Calculated properties

compound, system, method, remark, result
"H-transfer step from adsorbed CHCOH to the Ru(0001) surface, CHCOH* → CCOH* + H*", -, optB88-vdW//rev-vdW-DF2, the same calculation in rev-vdW-DF2 missed its lab check, activation barrier from the adsorbed reactant 0.80 eV; energy of the transition state relative to the gas-phase reactant -2.68 eV
MoF6(a) → MoF5(a) + F(a) on the Mo(110) surface with a preadsorbed hydrogen density of 5.3 atoms/nm², A = 1.12 nm², optB88-vdW//rev-vdW-DF2, the same calculation in rev-vdW-DF2 missed its lab check on clean surfaces' barriers; DFT didn't follow the whole path; the saddle is mainly another motion than the bond's breaking; further bonds break past the saddle, activation barrier from the adsorbed reactant 0.40 eV